Computed values

An H atom (of a hydroxyl; nearest O at 0.981 and 1.69 Å; its O has Ga at 1.96 Å (which has 5 O), Zn at 2.11 Å (5 O)) at interstitial H (charge -1; as a hydroxyl; nearest metals Ga at 2.5 Å, Zn at 2.7 Å, Ga at 2.8 Å, Zn at 2.9 Å and In at 2.9 Å) in amorphous In-Ga-Zn oxide (In:Ga:Zn = 1:3:6) was studied in r2SCAN (remark: such values missed their lab check, which had only other elements; a learned potential made the glass; metals trap two of the electrons, and in HSE06 such forms are almost never as stable as charge +1; includes a lasting rearrangement of the glass), where its C_Q (e²qQ/h) of ²H equals 0.236 MHz and its quadrupole asymmetry parameter η equals 0.04.